crystal	symmetry	theory	avg. NN distance at the In site (2 neighbors) [angstrom]
K7In5Sb4O16	P2, #3	PBEsol	2.259